Compound  System  Functional  Remark  Elastic stiffness constant C44 [GPa]  Elastic stiffness constant C55 [GPa]  Elastic stiffness constant C66 [GPa]
polar orthorhombic HfO2 (space group 29) with cation-site Mg at 3.12% and compensating O vacancies on 1.56% of the O sublattice  (111) film at +2% biaxial strain, one quasi-random Hf31MgO63 cell, single domain, axis 1 the long one and 3 along the polarization as counted from fluorite  r²SCAN  not checked against measurements  80  58  104
polar orthorhombic Hf0.5Zr0.5O2 (space group 29) with cation-site Zn at 3.12% and compensating O vacancies on 1.56% of the O sublattice  (111) film at -2% biaxial strain, one quasi-random Zr16Hf15ZnO63 cell, single domain, axis 1 the long one and 3 along the polarization as counted from fluorite  r2SCAN+rVV10  not checked against measurements  88  92  128
Pca2₁ ZrO2 with 6.25% La on cation sites and 3.12% H on anion sites  stress-free, one quasi-random Zr30La2O62H2 cell, single domain, axis 1 the long one and 3 along the polarization as counted from fluorite  GGA-PBEsol  not checked against measurements  79  76  107
polar orthorhombic ZrO2 (space group 29) with cation-site Ca at 9.38% and compensating O vacancies on 4.69% of the O sublattice  stress-free, one quasi-random Zr29Ca3O61 cell, single domain, axis 1 the long one and 3 along the polarization as counted from fluorite  GGA-PBEsol  not checked against measurements; the polar phase is strongly distorted  62  60  74